crystal & symmetry & system & method & remark & result \\
\hline
Ge2SiC(11-20) slab & R3m & t_film = 5.3 Å & PBE+D3(BJ) & - & WF 4.47 eV \\
Sn4S7Se & Pm & sheet, layer count 2 & HSE06 & - & computed lowest direct bandgap 2.039 eV \\
Ba2SrTi3O9 & Pmm2 & neutral O vacancy (site 1 of 6), 30-atom cell, from the pure elements & MACE-MPA-0 (machine-learned potential) & - & E_form 5.06 eV \\
RhPb2(101) slab & I4/mcm & t_film = 6.7 Å & SevenNet-l3i5 (machine-learned potential) & - & γ_surf 0.50 J/m^2 \\
Pb2RuFeO6 & Fm-3m & - & MACE-MPA-0 (machine-learned potential) & not the ground state & Poisson's ratio (Voigt–Reuss–Hill average) 0.349; polycrystalline longitudinal sound velocity 5.237 km s⁻¹; isotropic aggregate V_S 2.524 km s⁻¹; elastic-constant Debye temperature T_D 362.0 K \\
Co4NiSi10 & P-1 & neutral Vac_Si (site 5 of 5), 30 atoms per supercell & r²SCAN & - & density of states N(E) averaged over approximately E_F ± 0.4 eV 0.314 states/eV per atom \\
GaBP2(11-20) slab & R3m & t_film = 7.1 Å & PBEsol & - & valence band maximum below the vacuum level 5.39 eV \\
SiGe & Pmma & neutral Si_Ge, biaxial ε_∥ = -1.2% in (100) ({110} in cubic indices), 32 atoms/cell, Si-rich chemical potentials & RPBE & doubtful: it includes the strain energy of another functional's geometry & E_form -0.03 eV \\
CoCu2 & I4/mmm & (100) surface, 6.1 Å film & r²SCAN & - & WF 4.40 eV \\
Hf3Zr2S10 & C2/m & - & SevenNet-l3i5+D3(BJ) (machine-learned potential) & - & E_form -1.67 eV/atom \\
In5GaP6 & Pm & Ge substituting for In (site 1 of 5), 1 in 10 & LDA & - & substitutional energy 1.00 eV \\
TaHf5CN5 & P3m1 & neutral C_i, 36 atoms per supercell & PBEsol & - & density of states N(E) averaged over approximately E_F ± 0.4 eV 0.264 states/eV per atom \\
FeC2N2S2 & C2/m & sheet, 2 layers & PBEsol & - & density of states N(E) averaged over approximately E_F ± 0.2 eV 0.470 states/eV per atom; spin polarisation near the Fermi level -89.02 %; largest single-site spin moment (m_max) 3.276 μB \\
Heusler ScCu2In(110) slab & Fm-3m & t_film = 6.7 Å & PBE & - & density of states N(E) averaged over approximately E_F ± 0.2 eV 0.640 states/eV per atom \\
Ta2NbN3 & P3 & Bi_Nb (3-fold site), 1/6 substitution & PBEsol & - & lattice constant a 5.234 angstrom; unit-cell edge length c 5.777 angstrom; average nearest-neighbor distance at the 3-coordinate dopant site 2.277 angstrom; volume change per atom 1.748 % \\
CsSc3Au2Te6 & C2/m & - & PET-OMat-S (machine-learned potential) & - & E_form -0.96 eV/atom \\